Calculated properties

HSE06 on r2SCAN geometries gives an O atom (bonded to 1 In, 2 Ga and 1 Zn; 2.89 Å from the defect) at an O vacancy (charge 0; the missing O was bonded to 1 In, 1 Ga and 1 Zn; nearest metals Ga at 1.5 Å, Zn at 1.6 Å, In at 2.1 Å, In at 3.2 Å and In at 3.4 Å) in amorphous phase of In-Ga-Zn-O with 4:2:3 cation stoichiometry (remark: such values missed their lab check; a learned potential made the glass) a ¹⁷O quadrupole coupling constant (C_Q) of -2.03 MHz.
RPBE//rev-vdW-DF2 gives the reaction Ru(cymene)(chd)* → Ru(cyclo[C(C(CH3)2)CHCHC(CH3)CHCH])(chd)* + H* on Ru(0001) precovered with 0.6 cymene per nm² (1.59 nm² cell, chd: 1,3-cyclohexadiene, cymene: p-cymene) a transition-state energy relative to that on the clean surface, both referenced to the gas phase of 0.55 eV.